Calculated properties

formula & symmetry & case & functional & result \\
\hline
Si4Ge3Sn & Cm & -1% biaxial strain in the (001) plane & HSEsol & E(ε) − E(0) 2.110 meV per atom; ⟨σ$_{∥}$⟩ (tension positive) -1.495 GPa \\
CaS3 & Aea2 & - & DFT-PBEsol & formation energy -1.04 eV/atom \\
Ti2GaAl & Fm-3m & - & DFT (LDA) & density of states within about 0.2 eV of the Fermi energy 1.256 states/eV per atom; average band velocity magnitude at E$_{F}$ 2.521 10⁵ m/s \\
BeCd3Se4 & I-42m & - & PET-MAD-S 1.6 (machine-learned potential) & formation energy -0.80 eV/atom \\
half-Heusler LiAlSn & F$\bar{4}$3m, no. 216 & - & PET-MAD-S 1.6 (machine-learned potential) & v$_{L}$ (polycrystal) 5.148 km/s; polycrystalline transverse sound velocity 3.172 km/s; Debye temperature derived from elastic moduli 371.6 K \\
As1 In4 P1 Sb2 & Amm2, no. 38 & - & DFT (r2SCAN) & lattice parameter a 4.439 Å; lattice parameter b 8.879 Å; c lattice constant 12.59 Å; calculated density 5.414 g/cm³; average nearest-neighbor distance 2.672 Å \\
ordered In$_{0.4}$Ga$_{0.6}$N & Imm2, no. 44 & - & DFT (r2SCAN) & hole effective mass (harmonic mean over directions) 0.921 m_0 \\
Cs1 H2 Pt1 Rb1 & R3m, no. 160 & - & DFT (r2SCAN) & formation energy -0.38 eV/atom \\
Ta6 Ti1 V1 & P4/mmm, no. 123 & - & DFT-PBEsol & incompressibility 191 GPa \\
Ba1 Ca1 Se4 Sr2 & P2/m, no. 10 & -2% uniaxial strain along [100] & DFT (LDA) & theoretical E$_{gap}$ 1.86 eV \\
Ti1 W3 & C2/m, no. 12 & - & DFT (r2SCAN) & density of states within about 0.4 eV of the Fermi energy 0.702 states/eV per atom \\
Mo1 Ta3 W4 & Pmm2, no. 25 & - & OFR2 & theoretical E$_{gap}$ 0.00 eV \\